- PbSe3 [P21/m]: r2SCAN+rVV10 crystal density 6.25 g/cm3, E_hull (compound itself excluded from the hull) 93 meV per atom, cohesive energy 3.04 eV atom⁻¹